First-principles data

Formula & Symmetry & System & experiment & Method & Remark & Electron affinity [eV] \\
\hline
trigonal GaInPSb & P3m1 & (11-20) surface, t$_{film}$ = 6.3 Å & - & r2SCAN+D3(BJ) & - & 4.60 \\
Hf2SnS6 & P-31m & sheet, 1 layer & - & optB88-vdW & - & 6.13 \\
Hf2VS6 & R-3 & sheet, 1 layer & - & HSE06+D3(BJ) & doubtful & 5.94 \\
tetragonal Zn$_2$HgTe$_3$ & I-4m2 & (1 0 0) surface, t$_{film}$ = 6.6 Å & - & MS1 & - & 3.74 \\
monoclinic GeSi$_2$ & P2$_1$/m & (1 0 0) surface, slab thickness 11.0 Å, H-passivated & - & TASK & - & 3.27 \\
tetragonal cesium perrhenate & I4$_1$/amd & (0 0 1) surface, t$_{film}$ = 14.7 Å & - & WC & - & 3.21 \\
tetragonal Be$_2$SeTe & I-42d & (1 1 0) surface, t$_{film}$ = 11.4 Å & - & HSE06 & - & 3.35 \\
tetragonal CrBO$_4$ & I-4 & (1 0 0) surface, t$_{film}$ = 4.6 Å & - & MS1 & - & 6.47 \\
Zn5S2SeTe2 & Cm & (010) surface, 8.1 Å film & - & HSE06 & - & 3.20 \\
orthorhombic AlGa$_2$N$_2$P & Imm2 & (1 0 0) surface, t$_{film}$ = 8.5 Å & - & r²SCAN & - & 3.63 \\
orthorhombic Pb$_5$S$_2$Se$_3$ & Immm & (0 0 1) surface, t$_{film}$ = 10.6 Å & - & r²SCAN & - & 4.22 \\
trigonal NiBa$_2$F$_6$ & P-3m1 & (10-10) surface, t$_{film}$ = 9.9 Å & - & SOGGA & - & 2.20 \\
monoclinic MoWO$_6$ & Pm & free-standing 2D crystal, N = 2 layers & - & HSE06 & doubtful & 6.76 \\
cubic RuCa$_2$H$_6$ & Fm-3m & (1 1 1) surface, t$_{film}$ = 4.1 Å & - & HSE12s & - & 0.83 \\
tetragonal In$_3$PAs$_2$ & I-4m2 & (1 0 0) surface, t$_{film}$ = 6.4 Å & - & GGA-PBEsol & - & 4.62 \\
orthorhombic BiAsS$_3$ & Pnma & (0 1 0) surface, t$_{film}$ = 5.7 Å & - & GGA-PBEsol & - & 4.50 \\
rhombohedral GeTiSe$_3$ & R-3 & free-standing 2D crystal, N = 2 layers & - & r²SCAN & - & 5.03 \\
BiSb$_3$Te$_6$ & - & (010) thin film, thickness ≈ 8 Å, indices referred to the ordered cell, Se substituted for the outermost Te & - & HSE06 & - & 4.20 \\
trigonal Cd$_2$RaP$_2$ & P-3m1 & (11-20) surface, t$_{film}$ = 6.6 Å & - & GGA-PBEsol & - & 3.37 \\
tetragonal HgLi$_2$SiSe$_4$ & I-42m & (1 0 0) surface, t$_{film}$ = 14.3 Å & - & r²SCAN & - & 4.10 \\
trigonal MnMg$_2$I$_6$ & P-31m & free-standing 2D crystal, 1L nanosheet & - & rVV10 & - & 4.20 \\
ZnTe & P6422 & (11-20) surface, 7.1 Å film & ZnTe (zincblende, F-43m): electron affinity = 3.53 eV & HISS & - & 3.87 \\
Cd2ZnS2Te & Imm2 & (100) surface, 8.3 Å film & - & r2SCAN+D4 & - & 3.86 \\
Bi$_5$SbS$_3$Te$_6$ & - & free-standing 2D crystal & - & HSE12s & doubtful & 4.40 \\